Calculated properties

r²SCAN run on trigonal In2Mg3Sc4 in P-3m1 finished: principal component of the electric field gradient at the indium site = 5.25 ×10²¹ V/m², quadrupole asymmetry parameter for indium = 0.00, abs(CQ) for In = 98.1 MHz, highest ν_NQR(In) = 16.3 MHz
r2SCAN+rVV10 run on orthorhombic U2KSe6 in Immm finished: principal component of the electric field gradient at the potassium site = -0.63 ×10²¹ V/m², quadrupole asymmetry parameter for potassium = 0.96, abs(CQ) for K = 0.913 MHz, highest ν_NQR(K) = 0.522 MHz